Calculated properties

Task: estimate the PBEsol result for Si: silicon with 3 B, 1 N and 1 H added, and 3 Si removed, in charge state −2, structure f248b6.
Answer: energy referenced to the starting point -0.49 eV